DFT results

α-cristobalite SiO2(101) with 4.9 single silanols per nm², Fe atom (in FeHS; bonded to S, and to 2 O of the surface) of the adsorbed product of the step O-Fe(C5H5)* + H2S → O-Fe(SH)* + CpH (earlier: FeCp2 binds at O-H and loses Cp as CpH), coverage 0.61 per nm² / PBEsol ΔSCF on r2SCAN+rVV10 geometries (remark: not checked against measurements; the product may have lower forms; less sure, as electrons probably drifted into a level that the hole pulls down; about the mean of a spin-split line; functionals disagree widely; less sure for a transition metal in a compound) / core-level Fe 2p3/2 binding-energy shift (relative to Fe bonded to 10 C in gaseous FeCp2): 2.01 eV
hydroxylated wz-ZnO(0001) (5.6 μ-OH nm⁻²), O atom (in C3H7O; bonded to C, and to Zn of the surface; accepting 2 H bonds from O) of reacted iPrOH (split into C3H7O (on Zn) and H (on O)), θ = 0.92 nm⁻² / r2SCAN+rVV10 (remark: the slab has an unscreened polarization field; other products may be lower) / bond length O-C: 1.41 Å / bond length O-Zn (to the surface): 1.96 Å / shortest hydrogen-bond length from H to its acceptor (accepted from O): 1.53 Å / height above the adsorbate-free surface's top heavy atom: 0.7 Å
CHCCHCC* → CHCC* + CHC* on O-precovered (6.6 nm⁻²) Al/Co-terminated CoAl(110), surface cell area 0.91 nm² / rev-vdW-DF2 (remark: not checked against measurements; the layer rearranges into a higher form than its reference, and a lower one may exist) / reaction energy (each species adsorbed separately): -0.38 eV
amorphous multicomponent oxide with In, Ga and Zn cations in a mole ratio of 1:3:6, O atom (bonded to 1 Ga and 2 Zn at 1.81 to 1.98 Å), quenched sample no. 6, free of defects / DFT (r2SCAN) (remark: such values missed their lab check; a learned potential made the glass) / quadrupole coupling C_Q of ¹⁷O: 4.21 MHz / field-gradient asymmetry η: 0.85
H-Si(110) surface with each top Si atom singly terminated, etch step (*Si)(*SiH)2Si• + CF3I(g) → (*Si)(*SiH)2SiI + CF3(g) (the dangling bond taking I from CF3I), 1.25 nm² surface cell / rev-vdW-DF2//r2SCAN+rVV10 (remark: not checked against measurements) / adsorption energy before reaction (negative if bound): -0.28 eV / reaction energy (from the separated reactants to the separated products): -0.49 eV / reaction energy (from the separated reactants to the adsorbed products, before desorption): -0.66 eV / desorption energy of the gaseous product: 0.17 eV
o-HfO2 (Pca21, No. 29), nitrogen–scandium complex (N_{O}–Sc_{Hf}), charge +3, spin 1/2, on the O site with 3 Hf at a mean 2.10 Å, about C1 symmetry, nucleus: Hf with 7 O at 2.08 to 2.30 Å, 3.05 Å from the atom with the most spin / r2SCAN on HSE06 geometries (remark: the electron may be partly the host's own; the isotropic part lacks core polarization) / isotropic ¹⁷⁷Hf hyperfine coupling a: 28.1 MHz / axial ¹⁷⁷Hf hyperfine coupling b (A∥ = a + 2b): 3.36 MHz
InAl3P4 (P-43m), Ru on In's site, an ordered alloy / r2SCAN with HSE06 band edges (remark: less sure for a partly filled d or f shell; a charge may not be stable; the host's gap may be too narrow) / transition level above valence band (-1/-2): 2.26 eV / transition level below conduction band (-1/-2): 0.14 eV
reaction Ru(acac)2(CO)2* → Ru(acac)2(CO)* + CO* on Al-terminated RuAl(100) precovered with 1.9 acac per nm², 1.61 nm² cell, acac: acetylacetonate / RPBE//rev-vdW-DF2 / energy of the transition state less that on the clean surface, both relative to the gas: 0.82 eV
near-interface oxygen vacancy in the Al2O3/In-terminated InP(001) stack, 0.1 Å into the amorphous Al2O3 from interface 1, the upper cation-terminated (001) face of InP against Al2O3, at a site bonded to 1 Al + 2 In / TASK (remark: one site in one model; shallow levels aren't counted; includes a wider rearrangement of the stack; a charge may be bound only by the small cell; a lower structure may be missing) / stable charge with the Fermi level at the VBM of InP: 2 e / stable charge with the Fermi level at the CBM of InP: -1 e
zinc-blende ZnSe (F-43m), Pt on Zn's site / r2SCAN with HSE06 band edges (remark: such peaks were too low in GaN) / emission peak if radiative (hole capture at charge -1): 1.47 eV
zinc-blende GaAs (F-43m), Mg on Ga's site next to interstitial H, charge -1, spin 1/2, about Cs symmetry, nucleus: Ga with 4 As at 2.46 to 2.57 Å, 4.21 Å from the atom with the most spin / r2SCAN on HSE06 geometries (remark: this charge is never the stable one; not fully relaxed) / net spin on the atom (in its Voronoi cell): 0.199 electrons
MoH2Cp2 adsorbed on Mo(110) / rev-vdW-DF2 (remark: an adsorbate's ring lies on the surface, and has nearly left its metal; some starts fell apart, so it may be short-lived) / longest Mo-H bond length within the adsorbate: 2.06 Å